Calculated properties

[r²SCAN] ZrPd2 (I4/mmm, #139): R at λ = 450 nm = 43 %, R at λ = 550 nm = 39 %, R at λ = 633 nm = 38 %, R at λ = 650 nm = 38 %
[r²SCAN] Sc2PdGa (Pmma, #51): Sc 3d partial density of states at the Fermi level per eV per Sc atom = 0.65, Pd 4d partial density of states at the Fermi level per eV per Pd atom = 0.16, Ga 4s partial density of states at the Fermi level per eV per Ga atom = 0.023, Ga 4p partial density of states at the Fermi level per eV per Ga atom = 0.28